Calculated properties

| Compound | Symmetry | System | Theory | Mean electron mass [electron masses] |
|---|---|---|---|---|
| hexagonal SnO2 | No. 186 | ultrathin sheet, 2 layers | GLLB-SC | 0.35 |